compound, case, theory, remark, adsorption energy (negative if bound) [eV]
"SiMe3(NMe2) adsorbed on chlorinated monoclinic HfO2(-111), with 2.3 terminal Cl and 6.9 bridging Cl per nm²", "coverage 0.76 per nm², intact", RPA@PBEsol//r²SCAN+rVV10, not checked against measurements, -0.37
fluorinated α-Al₂O₃(0001) (15.3 bridging F/nm²) with adsorbed O₂, "coverage 0.73 per nm², intact", RPBE-D3//r²SCAN+rVV10, not checked against measurements, -0.09
RuCpEt(CO)2 adsorbed on amorphous SiO2 with 2.1 OSiMe3 and 2.1 OH per nm², "coverage 0.69 per nm², intact", RPBE-D3//r²SCAN+rVV10, "not checked against measurements; one small patch, and a learned potential made the glass; the surface is metastable, as it has a lower form", -0.74
"CH₃F adsorbed on Si(100)-(2×1) with one OH and one H per dimer, all OH on the same side of the row", "coverage 0.85 per nm², intact", rev-vdW-DF2//r²SCAN+rVV10, not checked against measurements, -0.31
"imidazole adsorbed on Mo(110), with half a layer of O in threefold hollows (2×1)", "coverage 0.89 per nm², intact", rev-vdW-DF2, "not checked against measurements; at best metastable, as a reacted form is lower in r2SCAN+rVV10", -1.28